Computed values

DD-RSH-CAM predicts that a neutral N vacancy in Ca2NCl (space group P63/mmc) (32-atom cell) (remark: doubtful) has a total magnetic moment per cell of 0.500 μB and a highest spin moment of any atom of 0.021 μB. WC gives a (11-20) slab of SrYZn2Ga2 (space group No. 164) (thickness t = 8.9 Å) (remark: doubtful: it includes the strain energy of another functional's geometry) a surface energy per unit area of 1.22 J/m2. LDA (VWN) predicts that a (111) slab of L12 Cu3Zn (thickness t = 8.4 Å) has an electronic density of states near the Fermi level (within about 0.2 eV) of 0.423 states/eV per atom. vdW-DF3-opt1 predicts that ZrNb3N4 (space group No. 187) has an electronic density of states near the Fermi level (within about 0.2 eV) of 0.218 states/eV per atom.